RPBE on rescaled r²SCAN geometries predicts that a free-standing 0.95 nm thick (11-20) film of Ru in P63/mmc (7 atomic layers) (remark: functionals differ widely on its moments) has a density of states at the Fermi level of 1.24 states/(eV atom).
LDA on PBEsol geometries gives randomly distributed Al_Ir substitutional defects in cubic IrAl in Pm$\bar{3}$m, cubic (2.8 per 100 lattice sites, or 6% of the Ir sites) a density of states at the Fermi level of 0.28 states/(eV atom).
RPBE on rescaled r²SCAN geometries gives a freestanding 0.78-nm-thick (111)-oriented thin film of cubic ruthenium monoaluminide (RuAl) in Pm$\bar{3}$m, cubic (9 atomic layers, both faces Al-terminated, with 6.5 H atoms/nm² adsorbed in an ordered layer on the top face) a N(E$_F$) per atom of the conductor of 0.605 states/(eV atom).
r²SCAN on PBEsol geometries gives Ir lattice sites left vacant at random in orthorhombic iridium monosilicide (IrSi) in Pnma, orthorhombic (6.0 per 100 lattice sites, or 12% of the Ir sites) a density of states at the Fermi level of 0.27 states/(eV atom).
PBEsol + non-self-consistent spin-orbit coupling on rescaled r²SCAN geometries predicts that a free-standing [110] nanowire (d = 0.63 nm) of cubic iridium (Ir) in Fm$\bar{3}$m, cubic (6 atoms per repeat) (remark: the relaxation wasn't fully converged; functionals differ widely on its moments) has a density of states at the Fermi level of 1.86 states/(eV atom).
DFT (r2SCAN) predicts that a freestanding 3.02-nm-thick (111)-oriented thin film of cubic wolfram (W) in Im$\bar{3}$m, cubic (33 atomic layers) has a density of states at the Fermi level of 0.383 states/(eV atom).
PBEsol on rescaled r²SCAN geometries predicts that a freestanding 1.18-nm-thick (001)-oriented thin film of tetragonal niobium monoarsenide (NbAs) in I4$_1$md, tetragonal (8 atomic layers, unlike faces with the top one Nb-terminated, with 8.3 H atoms/nm² adsorbed in an ordered layer on the top face) (remark: functionals differ widely on its moments) has a N(E$_F$) per atom of the conductor of 0.615 states/(eV atom).
PBEsol on rescaled r²SCAN geometries gives a free-standing 1.15 nm thick (111) film of Al in Fm-3m (5 atomic layers, with 7.3 Cl atoms/nm² adsorbed in an ordered layer on the top face) a N(E$_F$) per atom of the conductor of 0.394 states/(eV atom).
r²SCAN on PBEsol geometries predicts that randomly distributed Si_W substitutional defects in tetragonal ditungsten nitride (W$_2$N) in I4$_1$/amd, tetragonal (12.0 per 100 lattice sites, or 18% of the W sites) (remark: many defects may have changed form on relaxing; not fully relaxed) has a density of states at the Fermi level of 0.39 states/(eV atom).
LDA on PBEsol geometries predicts that randomly distributed Ni_Al substitutional defects in cubic nickel monoaluminide (NiAl) in Pm$\bar{3}$m, cubic (2.8 per 100 lattice sites, or 6% of the Al sites) has a density of states at the Fermi level of 0.45 states/(eV atom).
PBEsol + non-self-consistent spin-orbit coupling on rescaled r²SCAN geometries gives a free-standing [100] nanowire (d = 0.64 nm) of orthorhombic platinum monosilicide (PtSi) in Pnma, orthorhombic (12 atoms per repeat, as Pt6Si6) (remark: partly reconstructed from the ideal cut) a smeared DOS at E$_F$ (Fermi level inside the gap) of 0.0154 states/(eV atom).
DFT (PBEsol) gives randomly placed interstitial O atoms in Pd2Si in P-62m (12.2 per 100 lattice sites) (remark: from only two cells; the lattice partly rebuilt itself on relaxing; a cell changed shape, which a film might not allow) a density of states at the Fermi level of 0.29 states/(eV atom).
LDA on PBEsol geometries gives randomly distributed C_N substitutional defects in cubic zirconium(III) nitride (ZrN) in Fm$\bar{3}$m, cubic (12.0 per 100 lattice sites, or 24% of the N sites) a density of states at the Fermi level of 0.30 states/(eV atom).
LDA on PBEsol geometries predicts that randomly distributed Ge_Si substitutional defects in orthorhombic titanium disilicide (TiSi$_2$) in Fddd, orthorhombic (2.9 per 100 lattice sites, or 4% of the Si sites) has a density of states at the Fermi level of 0.39 states/(eV atom).
PBEsol on rescaled r²SCAN geometries gives a freestanding 0.4-nm-thick (110)-oriented thin film of cubic elemental rhodium (Rh) in Fm$\bar{3}$m, cubic (3 atomic layers) (remark: functionals differ widely on its moments) a density of states at the Fermi level of 2.27 states/(eV atom).
LDA on PBEsol geometries gives the amorphous phase of Rh$_{35}$Al$_{65}$ (melt-quenched) (remark: a learned potential made the glass) a density of states at the Fermi level of 0.31 states/(eV atom).
DFT (PBEsol) gives randomly distributed Al_Ti substitutional defects in cubic titanium(III) nitride (TiN) in Fm$\bar{3}$m, cubic (5.8 per 100 lattice sites, or 12% of the Ti sites) a density of states at the Fermi level of 0.37 states/(eV atom).
DFT (r2SCAN) predicts that a freestanding 1.86-nm-thick (111)-oriented thin film of cubic copper (Cu) in Fm$\bar{3}$m, cubic (9 atomic layers, with 9 N atoms/nm² adsorbed in an ordered layer on the top face) (remark: the adsorbed layer is unstable against desorbing as molecules) has a N(E$_F$) per atom of the conductor of 0.316 states/(eV atom).
r²SCAN on PBEsol geometries predicts that randomly distributed O_C substitutional defects in cubic titanium(IV) carbide (TiC) in Fm$\bar{3}$m, cubic (2.9 per 100 lattice sites, or 6% of the C sites) has a density of states at the Fermi level of 0.16 states/(eV atom).
DFT (r2SCAN) predicts that a free-standing [100] nanowire (d = 0.42 nm) of orthorhombic titanium monosilicide (TiSi) in Pnma, orthorhombic (6 atoms per repeat, as Ti3Si3) (remark: partly reconstructed from the ideal cut; magnetic here, unlike the bulk, perhaps spuriously) has a smeared DOS at E$_F$ (Fermi level inside the gap) of 0.0041 states/(eV atom).
LDA on PBEsol geometries gives antisite disorder in Al3Sc in Pm-3m (long-range order parameter 0.90, where 1 is ordered and 0 random) a density of states at the Fermi level of 0.41 states/(eV atom) and an energy per atom relative to the perfect crystal of 0.063 eV atom⁻¹.
r²SCAN on PBEsol geometries gives Si lattice sites left vacant at random in cubic cobalt disilicide (CoSi$_2$) in Fm$\bar{3}$m, cubic (5.8 per 100 lattice sites, or 9% of the Si sites) a density of states at the Fermi level of 0.36 states/(eV atom).
LDA on PBEsol geometries gives Ni lattice sites left vacant at random in cubic nickel disilicide (NiSi$_2$) in Fm$\bar{3}$m, cubic (5.8 per 100 lattice sites, or 17% of the Ni sites) a density of states at the Fermi level of 0.31 states/(eV atom).
LDA on PBEsol geometries gives randomly distributed Zr_Al substitutional defects in cubic zirconium trialuminide (Al$_3$Zr) in Pm$\bar{3}$m, cubic (5.8 per 100 lattice sites, or 8% of the Al sites) a density of states at the Fermi level of 0.43 states/(eV atom).
DFT (PBEsol) predicts that randomly placed interstitial O atoms in CoAl in Pm-3m (2.8 per 100 lattice sites) (remark: the interstitials may not be on their most stable site) has a density of states at the Fermi level of 0.39 states/(eV atom).
LDA on PBEsol geometries gives the amorphous phase of Rh$_{80}$B$_{20}$ (melt-quenched) (remark: a learned potential made the glass) a density of states at the Fermi level of 1.2 states/(eV atom).
PBEsol + non-self-consistent spin-orbit coupling on rescaled r²SCAN geometries gives a free-standing 0.78 nm thick (110) film of Mo3Si in Pm-3n (9 atomic layers, both faces Si-terminated) a density of states at the Fermi level of 0.569 states/(eV atom).
PBEsol on rescaled r²SCAN geometries predicts that a free-standing [0001] nanowire (d = 1.07 nm) of hexagonal tantalum(III) nitride (TaN) in P$\bar{6}$m2, hexagonal (24 atoms per repeat, as Ta12N12) (remark: functionals differ widely on its moments) has a density of states at the Fermi level of 0.338 states/(eV atom).
LDA on PBEsol geometries predicts that Si lattice sites left vacant at random in cubic cobalt monosilicide (CoSi) in P2$_1$3, cubic (12.0 per 100 lattice sites, or 24% of the Si sites, begun with parallel moments) has a density of states at the Fermi level of 0.81 states/(eV atom).
DFT (r2SCAN) gives a free-standing 0.44 nm diameter [2-1-10] nanowire of Os in P63/mmc (3 atoms per repeat) (remark: magnetic here, unlike the bulk, perhaps spuriously; another spin state competes) a density of states at the Fermi level of 0.712 states/(eV atom).
LDA on PBEsol geometries gives randomly placed P atoms on Si sites in NiSi in Pnma (12.0 per 100 lattice sites, or 24% of the Si sites) a density of states at the Fermi level of 0.37 states/(eV atom).
r²SCAN on PBEsol geometries predicts that Al lattice sites left vacant at random in hexagonal Al$_5$W in P6$_3$22, hexagonal (6.2 per 100 lattice sites, or 8% of the Al sites) (remark: many defects may have changed form on relaxing) has a density of states at the Fermi level of 0.34 states/(eV atom).